First-principles data

| Formula | Space group | System | Functional | Remark | Result |
|---|---|---|---|---|---|
| trigonal Se | P3121 | at 1 GPa | DFT (r2SCAN) | - | enthalpy relative to the C2/m phase -194.3 meV/atom |
| GeHfO4 | P21, No. 4 | - | DFT (PBEsol) | doubtful | directionally averaged hole effective mass (harmonic mean) 2.951 m0 |